Simulation summary

Task: estimate the HISS result for V on Si's site near the interface of SiO2 on the polar faces of 4H-SiC (1.3 Å into the 4H-SiC from interface 2, the C face, (000-1), of 4H-SiC against SiO2, at a site bonded to 4 C) (remark: one site in one model; shallow levels aren't counted).
Answer: stable charge state q at E_F = E_V (4H-SiC) 1 e and q(E_F = E_C), 4H-SiC -1 e

Q: What does LAK on r2SCAN geometries give for a Ga atom (bonded to 4 O; 3.47 Å from the defect) at an O vacancy holding one H (charge +1; as H on metal; the missing O was bonded to 2 Ga and 1 Zn; nearest metals Ga at 1.7 Å, Zn at 2.1 Å, Ga at 2.4 Å, Zn at 3.5 Å and Zn at 3.6 Å) in amorphous In-Ga-Zn oxide (In:Ga:Zn = 1:1:2) (remark: such values missed their lab check; a learned potential made the glass)?
A: The gallium-71 quadrupolar coupling C_Q is 12.6 MHz.

Task: estimate the r2SCAN on r2SCAN+rVV10 geometries result for the reaction Si-H + H2S → Si-SH + H2 of one molecule with one Si-H bond in amorphous hydrogenated silicon carbide (a-SiC:H) containing 42 at.% hydrogen (Si₄₀C₄₄H₆₀ model) (attack at Si bearing 1 H and 3 C, leaving H attached to 1 Si, one 1.51 Å bond chosen as representative) (remark: not checked against measurements; the glass is a bond-switching model).
Answer: reactant complex energy with respect to the isolated molecule and the empty glass 0.47 eV

Q: What does r2SCAN ΔSCF on r2SCAN+rVV10 geometries give for a C atom (in C2H6ClSi; bonded to 3 H and Si; C-Si 1.83 Å) of reacted SiMe2Cl2 (split into C2H6ClSi (on O) and Cl (on Al)) on bare α-Al2O3(0001) (coverage 0.73 per nm²) (remark: not checked against measurements; other products may be lower)?
A: The core-level C 1s binding-energy shift (relative to C bonded to 3 H and Si in gaseous SiMe2Cl2) is -1.94 eV, the initial-state part of the C 1s shift (relative to C bonded to 3 H and Si in gaseous SiMe2Cl2) is -0.99 eV and the final-state (screening) part of the C 1s shift (relative to C bonded to 3 H and Si in gaseous SiMe2Cl2) is -0.95 eV.

Task: estimate the HSE06 on r2SCAN+rVV10 geometries result for antipolar o-HfO₂ (Pbca) with 3.12% Be cation substitution compensated by 1.56% vacancies on the O sublattice (in-plane cell vectors of the polar phase's (111) plane scaled by -2% biaxial strain, own orientation of lowest energy, one special quasi-random Hf₃₁BeO₆₃ cell) (remark: not checked against measurements).
Answer: theoretical band-gap energy (counting any defect levels) 5.23 eV

Task: estimate the RPBE on r2SCAN geometries result for Zn on Si's site in RhSi (Pnma) (remark: not checked against measurements).
Answer: dissolution energy of Zn with elemental bulk Zn and Si as reference states 1.39 eV

Q: What does r2SCAN on HSE06 geometries give for the S(O)–S(O) center in monoclinic hafnium oxide (charge -1, spin 1/2, on the O site with 3 Hf at a mean 2.08 Å and the O site with 3 Hf at a mean 2.08 Å, about C1 symmetry, nucleus: Hf with 7 O at 2.04 to 2.20 Å, 4.02 Å from the atom with the most spin) (remark: hardly checked against measurements for such a metal; the orbital term is left out, and may be large; the isotropic part lacks core polarization)?
A: The Hf-177 isotropic HFCC is 31.3 MHz and the ¹⁷⁷Hf anisotropic hyperfine parameter b (A∥ = a + 2b) is -0.81 MHz.

Q: What does DD-PBE0 on HSE06 geometries give for the Ti(Al)–Be(Al) center in w-aluminum nitride (charge +1, spin 1/2, about Cs symmetry, nucleus: N with 4 Al at 1.89 to 1.90 Å, 2.89 Å from the atom with the most spin, mean of 2 alike)?
A: The isotropic hyperfine parameter A_iso of ¹⁴N is 3.43 MHz, the nitrogen-14 anisotropic hyperfine parameter (A∥ − a)/2 is 2.49 MHz, the quadrupolar coupling constant C_Q for nitrogen-14 is 0.20 MHz and the spin-up minus spin-down electron count in the atom's Voronoi cell is 0.043 electrons.